DFT results

Within DFT-PBE, 2H-aluminum phosphide (remark: without LO-TO splitting) is found to have a highest-frequency Γ mode without LO–TO splitting of 425 1/cm.